DFT results

Zr2Ni3Sn2 in R3m, (11-20) surface, 8.7 Å film
functional: HISS
remark: doubtful: it includes the strain energy of another functional's geometry
E_surf: 1.94 J m-2